Computed values

compound	symmetry	system	method	remark	result
three-step thermal ALD of Rh on the Rh(111) surface with sequential [RhCl(PF3)2]2, HI and H2 exposures	-	doses: 10 Pa for 2 s then 100 Pa for 10 s then 100 Pa for 10 s, with 5 s purges	a mean-field microkinetic model on rev-vdW-DF2 (worse than guessing on published processes)	this model missed its lab check; the film may be impure; by-products leave only because the model's crowding weakens their binding	maximum ALD window temperature in a 50–400 °C scan 250 °C
elementary step AlH(CH3)2* → AlH(CH3)* + CH3* over the Al termination of Al3Ti(110) in the presence of preadsorbed fluorine (15.0 atoms/nm²)	-	1.4 nm² cell	harmonic transition-state theory on r2SCAN+rVV10//rev-vdW-DF2	the same calculation in rev-vdW-DF2 missed its lab check on clean surfaces' barriers; the surface itself rearranges; an adsorbed state may be short-lived; the layer has a lower arrangement that the search missed; the barrier may be too high, as the path starts above the reactants' lowest state; the saddle has no imaginary mode on a rigid slab; the layer rearranges into a higher form than its reference, and a lower one may exist; may include a further rebuilding of the surface; the saddle is mainly another motion than the bond's breaking	log10(k1/s⁻¹), forward step, T = 200 °C -4.9; log10(k1/s⁻¹), forward step, T = 300 °C -2.0; log10(k1/s⁻¹), forward step, T = 400 °C 0.2
beta-Ga2O3	C2/m	Hg on Ga's site, charge +1, spin 1, on the Ga site with 6 O at a mean 2.00 Å, about Cs symmetry, nucleus: Ga with 4 O at 1.82 to 1.86 Å, 3.39 Å from the atom with the most spin, mean of 2 alike	HSE06 hybrid DFT	-	e²qQ/h for ⁶⁹Ga 15.4 MHz; quadrupolar asymmetry parameter ηQ 0.34; local spin population from Voronoi analysis 0.000 electrons; s-orbital spin population in the atom's PAW sphere -0.002 electrons; p-orbital spin population in the atom's PAW sphere -0.002 electrons; d-projected spin magnetization within the atom's PAW sphere 0.004 electrons
the reaction Cu(CH3N(CH3)CH2C(CH3)O)(dmap)* → Cu(dmap)* + CH3N(CH3)CH2C(CH3)O* on Al/Cu-terminated η2-CuAl(001) (axes b < c < a)	-	dmap: 1-dimethylamino-2-propoxide	harmonic transition-state theory on optB88-vdW//rev-vdW-DF2	the same calculation in rev-vdW-DF2 missed its lab check on barriers; the saddle has no imaginary mode on a rigid slab	log10(k1/s⁻¹), forward step, T = 200 °C 3.9; log10(k1/s⁻¹), forward step, T = 300 °C 5.4; log10(k1/s⁻¹), forward step, T = 400 °C 6.5; 300 °C reverse rate constant per site at unit coverages, log10(k/s⁻¹) -4.6
bare wurtzite ZnO(10-10) surface	-	C atom (in CH3Al; bonded to 3 H and Al) of the adsorbed product of the step AlMe2* → AlMe* + Me* (earlier: AlMe3 monomer dissociates at its bond to Me), coverage 0.75 per nm²	r2SCAN ΔSCF on r2SCAN+rVV10 geometries	not checked against measurements; the product may have lower forms	ΔEB(C 1s) relative to gaseous Me3Al (reference C bound to 3 H and Al) -0.62 eV; initial-state C 1s binding-energy shift vs. C bound to 3 H and Al in gas-phase trimethylaluminum 0.78 eV; relaxation part of the C 1s core-level binding-energy shift relative to C with 3 H and Al neighbors in isolated gas-phase trimethylaluminum -1.40 eV
near-interface nitrogen vacancy in a-Al2O3/a-Si3N4	-	3.1 Å into the amorphous Si3N4 from interface 2, at a site bonded to 3 Si	HSE06 hybrid DFT	one site in one model; this method missed its lab check	Fermi-contact term A_iso for Si-29, atom of highest spin density, q = 0 -503.8 MHz
Cl-terminated Si0.5Ge0.5(100)-(2×1) (one Cl per dimer atom)	-	N atom (in C8H24HfN4; bonded to 2 C and Hf, and to Si of the surface) of reacted Hf(NMe2)4 (turned into C8H24ClHfN4 (with Cl from the slab, on Si)), coverage 0.82 per nm²	PBEsol ΔSCF on r2SCAN+rVV10 geometries	its lab check passed, but had no case like this; one random arrangement of the alloy; other products may be lower	N 1s core-level binding energy (CLBE, from the surface's pre-adsorption vacuum level, aligned to one measured peak) 404.48 eV
N vacancy near the interface of Si3N4 on the polar faces of Al0.25Ga0.75N	-	1.4 Å into the Al0.25Ga0.75N from interface 1, the metal face, (0001), of Al0.25Ga0.75N against Si3N4	HSE06 hybrid DFT	one site in one model; shallow levels aren't counted	equilibrium trap charge state with the Fermi level at Ev of Al0.25Ga0.75N 3 e; thermodynamically stable charge state at EF = E_CBM in Al0.25Ga0.75N -1 e
aqueous cleavage of the Si-Sb bond of SiF3-SbH2 (a cluster model of antimony-doped silicon) by water	-	3 further explicit waters, in pure water, associative path	DLPNO-CCSD(T)/CBS//B3LYP-D4 plus ωB97M-V/SMD solvation	this method missed its lab check	reactant-complex free energy at 25 °C, referenced to the free reactants 31.3 kJ/mol; Gibbs free energy difference ΔG at 25 °C of transition state 1 (Si-O formation accompanied by H transfer) with respect to the sum of the isolated reactants 62.9 kJ/mol; G_rel of the 1st intermediate (adduct, T = 25 °C, referenced to separated reactants) 28.5 kJ/mol; Gibbs energy of the Si–Sb cleavage transition state (TS2) at 25 °C measured from the reactants at infinite separation 61.4 kJ/mol; ΔG(separated reactants → Int2) at 25 °C, with the bond cleaved and a new substituent on the central atom 50.3 kJ/mol; Gibbs free energy of TS3 (3 H transfers) relative to the separated reactants at 25 °C 57.3 kJ/mol
amorphous indium gallium zinc oxide with an atomic ratio of In:Ga:Zn = 3:2:1	-	In atom (bonded to 5 O and 1 H; to 5 O without the defect; 1.89 Å from the defect) at interstitial H (charge -1; as H on metal; nearest metals In at 1.9 Å, In at 1.9 Å, Zn at 2.3 Å, In at 2.7 Å and Ga at 3.3 Å)	r2SCAN meta-GGA	not checked against measurements; a learned potential made the glass; usually not the lowest form at this charge; without the cell's charged background, about 0.2 eV higher per unit of positive charge; with the core hole its sign may differ	In 1s BE shift (initial state only) vs. mean In BE of the defect-free film -0.01 eV; ΔEB(In 1s, initial state) with respect to the same site in the defect-free cell -0.08 eV
isolated Mg adatom on H-covered Ru(0001) (1 ML H, fcc sites)	-	-	transition-state theory on RPBE with r2SCAN+rVV10's prefactor	the same calculation in r2SCAN+rVV10 missed its lab check on barriers	hop frequency per pathway in the easiest direction at 25 °C 8.1e+07 s⁻¹; hop frequency per pathway in the easiest direction at 100 °C 8.3e+08 s⁻¹; hop frequency per pathway in the easiest direction at 250 °C 1.2e+10 s⁻¹; hop frequency per pathway in the easiest direction at 400 °C 5.1e+10 s⁻¹
gaseous Ti(NH2)(NMe2)	-	name: amido(dimethylamido)titanium	G0W0@ωB97X-D3(BJ)//ωB97X-D3(BJ)	not checked against measurements; a structure keeps a stray imaginary mode	EB of occupied level 7 (numbered from the HOMO, degenerate levels grouped) 13.2 eV; EB of occupied level 8 (numbered from the HOMO, degenerate levels grouped) 13.8 eV; EB of occupied level 9 (numbered from the HOMO, degenerate levels grouped) 15.1 eV; EB of occupied level 10 (numbered from the HOMO, degenerate levels grouped) 15.2 eV; EB of occupied level 11 (numbered from the HOMO, degenerate levels grouped) 15.4 eV; EB of occupied level 12 (numbered from the HOMO, degenerate levels grouped) 15.7 eV